First-principles data

ordered HfS₁.₅Te₀.₅ (Pm) by r2SCAN+rVV10 (remark: doubtful: it includes the strain energy of another functional's geometry) → formation enthalpy -1.64 eV/atom